NbO2 (niobium oxide), sheet, uniaxial strain of -1.6% parallel to the shortest primitive vector
functional: rev-vdW-DF2
remark: doubtful: the cells may differ in a second way, such as a distortion that only some of them made, so their differences needn't come from the stated change
work function: 7.6 eV

ZrSnSe4 (zirconium tin selenide), sheet
functional: GGA-PBEsol
work function: 5.8 eV

InSbTe3, sheet
functional: BLYP
work function: 4.8 eV

ordered WS0.5Se1.5, sheet, in-plane εxx = εyy = +1%
functional: GGA-PBEsol
work function: 5.1 eV

TiS2 (titanium sulfide), sheet
functional: GGA-PBEsol
work function: 5.7 eV

Zr2VTiSe8, sheet
functional: WC
work function: 5.4 eV

HfNbS4 (hafnium niobium sulfide), sheet, in-plane εxx = εyy = -1%
functional: GGA-PBE
work function: 5.4 eV

ZrTe2, sheet, +0.5% uniaxial strain along a shortest lattice vector
functional: LDA
work function: 5.1 eV

HfSTe, sheet, +1% biaxial strain in its plane
functional: GGA-PBEsol
work function: 4.7 eV

VSnS4, sheet
functional: LDA
work function: 6.0 eV

ordered Zr0.5Ti0.5SbBr, sheet
functional: LDA
work function: 4.9 eV

ZrSeTe, sheet
functional: MS2
work function: 4.9 eV